Simulation summary

Rh4CoAl5 in P4/mmm, No. 123, (110)-oriented surface, t_film = 8.3 Å / DFT (PBEsol) / specific surface energy: 2.15 J m-2
Ag2Zn3Ga2 in C2/m, No. 12, (100)-oriented surface, t_film = 4.3 Å / DFT (PBEsol) / specific surface energy: 0.97 J m-2
Ru5AuGa6 in Immm, No. 71, (001)-oriented surface, t_film = 12.7 Å / DFT (r2SCAN) / specific surface energy: 1.87 J m-2
Mn4AlSnC2 in P-6m2, No. 187, (11-20)-oriented surface, t_film = 5.9 Å / hybrid DFT (HSE06) (remark: not the ground state; doubtful: it includes the strain energy of another functional's geometry) / specific surface energy: 1.34 J m-2
VNiSi in Pnma, No. 62, (100)-oriented surface, t_film = 5.9 Å / PET-OMat-S (machine-learned potential) / specific surface energy: 2.77 J m-2
Hf2TaMoSi2 in Pmc21, (010) surface, 16.5 Å film / hybrid DFT (HSE06) (remark: doubtful: it includes the strain energy of another functional's geometry) / specific surface energy: 2.82 J m-2
AgGaTe2 in R3m, (11-20) surface, 11.1 Å film / HISS+SOC (remark: doubtful: it includes the strain energy of another functional's geometry) / specific surface energy: 0.11 J m-2
Fe3As in P63/mmc, No. 194, (0001)-oriented surface, t_film = 6.3 Å / DFT (r2SCAN) / specific surface energy: 1.32 J m-2
Cu6Al in R-3m, No. 166, (0001)-oriented surface, t_film = 14.3 Å / BEEF-vdW (remark: doubtful: it includes the strain energy of another functional's geometry) / specific surface energy: 1.29 J m-2
Co2PtNiCu4 in P3m1, No. 156, (11-20)-oriented surface, t_film = 6.4 Å / r2SCAN+rVV10 (remark: doubtful: it includes the strain energy of another functional's geometry) / specific surface energy: 2.25 J m-2
rocksalt ScSe in Fm-3m, No. 225, (110)-oriented surface, t_film = 9.5 Å / HISS (remark: doubtful: it includes the strain energy of another functional's geometry) / specific surface energy: 0.84 J m-2
CaPtZn3 in Cmcm, (110) surface, 5.1 Å film / DFT (r2SCAN) / specific surface energy: 0.97 J m-2
Cs2WBr6 in Fm-3m, No. 225, (111)-oriented surface, t_film = 6.1 Å / DFT (r2SCAN) / specific surface energy: 0.09 J m-2
Rb2SnZn2Te4 in C2/m, (010) surface, 6.7 Å film / DFT (r2SCAN) / specific surface energy: 0.30 J m-2
In2S3 in R-3c, No. 167, (11-20)-oriented surface, t_film = 13.1 Å / DFT (PBEsol) / specific surface energy: 0.55 J m-2
CaO2 in Pna21, No. 33, (100)-oriented surface, t_film = 14.0 Å / DFT (PBEsol) / specific surface energy: 1.20 J m-2
HfVGe in P4/nmm, No. 129, (100)-oriented surface, t_film = 11.0 Å / PET-MAD-S 1.6 (machine-learned potential) / specific surface energy: 2.51 J m-2
MgScCu2Ga2 in P-3m1, No. 164, (11-20)-oriented surface, t_film = 6.4 Å / DFT (PBEsol) / specific surface energy: 1.55 J m-2
LaAgPb in P63mc, No. 186, (11-20)-oriented surface, t_film = 9.7 Å / DFT (LDA) (remark: doubtful: it includes the strain energy of another functional's geometry) / specific surface energy: 1.14 J m-2
BeHgS2 in Pmn21, No. 31, (100)-oriented surface, t_film = 7.4 Å / DFT (LDA) (remark: doubtful: it includes the strain energy of another functional's geometry) / specific surface energy: 0.55 J m-2
In2NAs in Pmc21, No. 26, (110)-oriented surface, t_film = 13.5 Å / DFT (PBEsol) / specific surface energy: 0.51 J m-2
CsRb2LaF6 in C2/m, (010) surface, 10.5 Å film / vdW-DF3-opt1 (remark: doubtful: it includes the strain energy of another functional's geometry) / specific surface energy: 0.29 J m-2
La2NiGaSi2 in Imm2, No. 44, (010)-oriented surface, t_film = 4.2 Å / PET-OMat-S (machine-learned potential) / specific surface energy: 1.13 J m-2
Cu8In in I4/mmm, (100) surface, 3.9 Å film / BEEF-vdW (remark: doubtful: it includes the strain energy of another functional's geometry) / specific surface energy: 1.40 J m-2
HfTiNi2Si2 in R3m, No. 160, (11-20)-oriented surface, t_film = 6.0 Å / DFT (PBEsol) / specific surface energy: 2.56 J m-2
Ir2NiO6 in P42/mnm, No. 136, (001)-oriented surface, t_film = 13.9 Å / PET-OMat-S (machine-learned potential) / specific surface energy: 2.04 J m-2
LaRh4Sn6 in I-42m, No. 121, (001)-oriented surface, t_film = 14.4 Å / PET-OMat-S (machine-learned potential) / specific surface energy: 0.92 J m-2
Ca2NiCuSn4 in Amm2, No. 38, (010)-oriented surface, t_film = 4.4 Å / DFT (r2SCAN) / specific surface energy: 0.72 J m-2
Tl2PtCl4Br2 in I4/mmm, No. 139, (101)-oriented surface, t_film = 22.8 Å / DFT (PBEsol) / specific surface energy: 0.06 J m-2
NaO2Cl in C2/c, No. 15, (100)-oriented surface, t_film = 5.8 Å / HSE12 (remark: doubtful: it includes the strain energy of another functional's geometry) / specific surface energy: 0.12 J m-2
LaTl5S4 in C2/m, No. 12, (110)-oriented surface, t_film = 8.1 Å / r2SCAN+rVV10+SOC (remark: doubtful: it includes the strain energy of another functional's geometry) / specific surface energy: 0.49 J m-2
BeZn4S5 in R3m, (11-20) surface, 3.7 Å film / r2SCAN+D3(BJ)-ATM (remark: doubtful: it includes the strain energy of another functional's geometry) / specific surface energy: 0.51 J m-2